First-principles data

(101) surface of α-cristobalite SiO2 with 4.9 Q³ silanols/nm², band of the Si-O stretch of OH bonded to Si (mixed with the bend of OH bonded to Si; motion of the slab's own bonds; the lower in wavenumber of 2 such; 3 modes per cell) at the reacting site before the step O-HfCl3* + glycol → O-HfCl2(OCH2CH2OH)* + HCl (earlier: HfCl4 binds at O-H and loses Cl as HCl), 1.6 nm² surface cell / PBEsol / average interatomic distance in the bonds that stretch: 1.639 angstrom